Within optB88-vdW//rev-vdW-DF2, the reaction CO* → C* + O* on Mo/Si-terminated tetragonal MoSi2(110) (remark: not checked against measurements) is found to have a reaction energy relative to isolated adsorbed species, without coadsorbate interactions of -0.36 eV.

Within optB88-vdW//r2SCAN+rVV10, the reaction [C4H9S]* + Hf(NMe2)4 → NMe2* + [C4H9S]Hf(NMe2)3 (Hf(NMe2)4 = tetrakis(dimethylamido)hafnium) at a full inhibitor layer of butanethiol (bound by BuSH + OH* → C4H9S* + H2O; 2.7 per nm²), less one molecule per cell, on a-TiO2 slab with 4.1 surface OH per nm² (slab cell with a surface area of 1.46 nm²) (remark: not checked against measurements; one patch of a glass that a learned potential made) is found to have an energy of the separated products relative to the separated reactants of 0.06 eV.

SiH2Cl2(ad) → SiH2Cl(ad) + Cl(ad) on Ni/Si-terminated NiSi(111) precovered with 2.6 × 10¹⁴ Si atoms/cm² (lateral cell area: 1.16 nm²) was studied in RPBE//rev-vdW-DF2 (remark: not checked against measurements), where its reaction energy relative to isolated adsorbed species, without coadsorbate interactions equals -0.70 eV.

The reaction Ge-H* + SiH3Cl → Ge-SiH3* + HCl on Ge(100)-(2×1) with H-Ge-Ge-H surface dimers (one H per dimer atom) (slab cell with a surface area of 1.28 nm²) was studied in r2SCAN+rVV10 (remark: not checked against measurements), where its energy of the adsorbed products relative to the separated reactants equals 0.30 eV, its energy of the separated products relative to the separated reactants equals 0.49 eV and its E_des of the gaseous product equals 0.19 eV.

The reaction [C4H9S]* + HfCl4 → Cl* + [C4H9S]HfCl3 at a full inhibitor layer of butanethiol (bound by BuSH → C4H9S* + H*; 5.1 per nm²), less one molecule per cell, on pristine C54-TiSi2(001) (slab cell with a surface area of 1.57 nm²) was studied in rev-vdW-DF2//r2SCAN+rVV10 (remark: not checked against measurements; the separated products may be too high; the slab has a lower form), where its energy of the separated products relative to the separated reactants equals 1.30 eV.

Within RPBE//rev-vdW-DF2, the reaction ZnI* → Zn* + I* on Mo(110) (remark: this method puts whole depositions too far uphill; a bond is so stretched that an adsorbate may be little more than its pieces) is found to have a reaction energy relative to isolated adsorbed species, without coadsorbate interactions of -0.27 eV.

The etch step ClF3(g) → Cl (on 3 Co) + 3 F (each on 3 Co) (ClF3 breaking its Cl-F bond) on uncovered Co(0001) surface (A = 0.84 nm² per surface cell) was studied in RPBE//r2SCAN+rVV10 (remark: not checked against measurements), where its reaction energy referenced to the separated reactants equals -7.84 eV.

the reaction HiPr-amd* → iPr-amd* + H* on Al-terminated θ-CuAl2(001) (HiPr-amd: N,N'-diisopropylacetamidine, iPr-amd: N,N'-diisopropylacetamidinate) was studied in r2SCAN+rVV10//rev-vdW-DF2 (remark: not checked against measurements), where its reaction energy relative to isolated adsorbed species, without coadsorbate interactions equals -0.01 eV.

Within optB88-vdW//rev-vdW-DF2, the reaction Si2H6* → SiH3SiH2* + H* on Si-terminated tetragonal WSi2(112) (remark: not checked against measurements) is found to have a reaction energy relative to isolated adsorbed species, without coadsorbate interactions of -1.22 eV.

Within r2SCAN+rVV10//rev-vdW-DF2, the elementary step CH3C(CH3)CH3* → CH3C(CH2)CH3* + H* on the Ru/Si-terminated (110) surface of RuSi in the CsCl structure type (remark: not checked against measurements) is found to have a reaction energy relative to isolated adsorbed species, without coadsorbate interactions of -0.11 eV.

The reaction RuO4 → RuO3* + O* at a full inhibitor layer of methanesulfonic acid (bound by MeSO3H → CH3SO3* + ½ H2; 5.7 per nm²) on Ru (0001), bare (slab cell with a surface area of 1.57 nm²) was studied in optB88-vdW//r2SCAN+rVV10 (remark: not checked against measurements; includes a rearrangement of the surface; the inhibitors move aside, over an unknown barrier), where its energy of the adsorbed products relative to the separated reactants equals -1.78 eV.

the reaction CH3O* → CH3* + O* on N-terminated ε-TaN(10-11) was studied in optB88-vdW//rev-vdW-DF2 (remark: not checked against measurements), where its reaction energy relative to isolated adsorbed species, without coadsorbate interactions equals -1.49 eV.

Within optB88-vdW//r2SCAN+rVV10, the reaction Hf(NMe2)4 → HfC8H24N4(H)* (in which the surface's O-H bond parts, with what it took from the surface in brackets; Hf(NMe2)4 = tetrakis(dimethylamido)hafnium) at a full inhibitor layer of CF3COOH (bound by CF3COOH + OH* → C2O2F3* + H2O; 4.2 per nm²), less one molecule per cell, on a-HfO2 slab with 6.7 surface OH per nm² (slab cell with a surface area of 1.19 nm²) (remark: not checked against measurements; one patch of a glass that a learned potential made) is found to have an energy of the adsorbed products relative to the separated reactants of -1.56 eV.

the reaction WF6* + B* → WF5* + BF* on the W(110) surface was studied in r2SCAN+rVV10//rev-vdW-DF2 (remark: this method puts whole depositions too far uphill; an adsorbed state has a lower form, perhaps behind a barrier), where its reaction energy relative to isolated adsorbed species, without coadsorbate interactions equals -2.42 eV.

The reaction O-[C4H12NSi]* + Mo(NtBu)2(NMe2)2 → O-Mo(NtBu)2(NMe2)* + [C4H12NSi]NMe2 (Mo(NtBu)2(NMe2)2 = bis(tert-butylimido)bis(dimethylamido)molybdenum) at a full inhibitor layer of bis(dimethylamino)dimethylsilane (bound by SiMe2(NMe2)2 + H* → SiC4H12N* + C2H7N; 1.8 per nm²) on a-Al2O3 slab with 7.2 surface OH per nm² (slab cell with a surface area of 1.11 nm²) was studied in rev-vdW-DF2//r2SCAN+rVV10 (remark: not checked against measurements; one patch of a glass that a learned potential made; the separated products may be too high; the slab has a lower form), where its energy of the separated products relative to the separated reactants equals 0.42 eV.

the loss of one H atom from adsorbed SiH2CH3 to the Co/Si-terminated CoSi(100) surface, leaving SiHCH3* and H* was studied in r2SCAN+rVV10//rev-vdW-DF2 (remark: not checked against measurements; the slab's lower magnetic state isn't used), where its reaction energy relative to isolated adsorbed species, without coadsorbate interactions equals -0.12 eV.

Within optB88-vdW//rev-vdW-DF2, the reaction SiCH3* → CH3* + Si* on Cu(111) (remark: not checked against measurements) is found to have a reaction energy relative to isolated adsorbed species, without coadsorbate interactions of 1.15 eV.

Within r2SCAN+rVV10//rev-vdW-DF2, the reaction COOH* → CO* + OH* on Al/Ir-terminated IrAl(110) (remark: not checked against measurements) is found to have a reaction energy relative to isolated adsorbed species, without coadsorbate interactions of -0.93 eV.

Within ωB97M-V//r2SCAN+rVV10, the reaction Mo(cht)(CO)3 → Mo(cht)(CO)2* + CO (Mo(cht)(CO)3 = tricarbonyl(cycloheptatriene)molybdenum) at a full inhibitor layer of (dimethylamino)trimethylsilane (bound by SiMe3(NMe2) + H* → SiC3H9* + C2H7N; 2.8 per nm²), less one molecule per cell, on a-SiO2 slab with 4.1 surface OH per nm² (slab cell with a surface area of 1.45 nm²) (remark: not checked against measurements; one patch of a glass that a learned potential made; the slab has a lower form) is found to have an energy of the adsorbed products relative to the separated reactants of 0.39 eV and an energy of the separated products relative to the separated reactants of 0.52 eV.

The reaction N-H* + Hf(NMe2)4 → N-Hf(NMe2)3* + HNMe2 (Hf(NMe2)4 = tetrakis(dimethylamido)hafnium) at a full inhibitor layer of 1,2,4-triazole (bound by triazole + NH2* → C2H2N3* + NH3; 3.4 per nm²) on amorphous Si3N4 film surface with NH2 and NH site densities of 4.3 and 4.3 nm⁻², respectively (slab cell with a surface area of 1.16 nm²) was studied in optB88-vdW//r2SCAN+rVV10 (remark: not checked against measurements; its edge-sharing tetrahedra may be unusually reactive; one patch of a glass that a learned potential made; the slab has a lower form), where its energy of the adsorbed products relative to the separated reactants equals 0.03 eV and its energy of the separated products relative to the separated reactants equals -0.47 eV.

Within RPBE//rev-vdW-DF2, the reaction CH3N(C)CH2CNCH2* + O* → CH3N(C)CH2CNCH* + OH* on Ni(111) (remark: not checked against measurements) is found to have a reaction energy relative to isolated adsorbed species, without coadsorbate interactions of 0.16 eV.

the reaction SiH2F2* → SiH2F* + F* on Si-terminated Mo3Si(110) was studied in RPBE//rev-vdW-DF2 (remark: not checked against measurements), where its reaction energy relative to isolated adsorbed species, without coadsorbate interactions equals 0.41 eV.

Within r2SCAN+rVV10, the etch step (*Si)SiH2(OH) + H(g) → *Si• + SiH3(OH)(g) (H• breaking the last Si-Si back bond) on H-Si(111) surface with each top Si atom singly terminated (1.15 nm² slab model) (remark: not checked against measurements) is found to have an energy of the separated products relative to the separated reactants of -0.95 eV.

The reaction La-O + HF → La-F + H-O of one molecule with one La-O bond in La2O3 (amorphous) (attack on the La of an LaO6 unit at one 2.36 Å bond chosen for a low saddle point, leaving O shared by 3 La at 106° and 106° to that bond) was studied in r2SCAN+rVV10 (remark: this method missed its lab check on reaction energies; a learned potential made the glass; other bonds change too; the search is unsure in glasses with a metal; the molecule falls apart with no barrier; the attacked bond doesn't fully break), where its reaction energy ΔE referenced to the isolated molecule and the bare glass, negative if favorable equals -2.62 eV.

Within r2SCAN+rVV10//rev-vdW-DF2, CH2CNCH2* → CH2N* + CH2C* on Al/Rh-terminated RhAl(110) (remark: not checked against measurements) is found to have a reaction energy relative to isolated adsorbed species, without coadsorbate interactions of 0.05 eV.

the reaction Rh(chd)* + O* → Rh(cyclo[CH2CHCHCHCHCH])* + OH* on Rh(111) (chd: 1,3-cyclohexadiene) was studied in RPBE//rev-vdW-DF2 (remark: this method puts whole depositions too far uphill), where its reaction energy relative to isolated adsorbed species, without coadsorbate interactions equals 0.60 eV.

the reaction PF* → F* + P* on Si-terminated IrSi(011) (axes b < a < c) was studied in r2SCAN+rVV10//rev-vdW-DF2 (remark: not checked against measurements), where its reaction energy relative to isolated adsorbed species, without coadsorbate interactions equals -1.17 eV.

Within RPBE//rev-vdW-DF2, the reaction TiI4* + H* → TiI3* + HI* on Al-terminated γ-TiAl(110) (remark: this method puts whole depositions too far uphill; may include the slab's own magnetism; an adsorbed state has a lower form, perhaps behind a barrier) is found to have a reaction energy relative to isolated adsorbed species, without coadsorbate interactions of 0.50 eV.

the reaction Ti(cyclo[CCHCHCHCH])(Cp)* → Ti(Cp)* + cyclo[CCHCHCHCH]* on Al-terminated Al3Ti(110) was studied in r2SCAN+rVV10//rev-vdW-DF2 (remark: this method puts whole depositions too far uphill), where its reaction energy relative to isolated adsorbed species, without coadsorbate interactions equals 0.26 eV.

Within RPBE//rev-vdW-DF2, the surface reaction BF2_ads → BF_ads + F_ads on single-crystal Ir(211) (remark: not checked against measurements) is found to have a reaction energy relative to isolated adsorbed species, without coadsorbate interactions of 0.21 eV.

the reaction Mo((CH3)3CN)2(N(CH3)2)* → Mo((CH3)3CN)(N(CH3)2)* + (CH3)3CN* on Mo/N-terminated β-Mo2N(001) was studied in rev-vdW-DF2 (remark: this method puts whole depositions too far uphill; the program warned about an electronic state), where its reaction energy relative to isolated adsorbed species, without coadsorbate interactions equals -0.05 eV.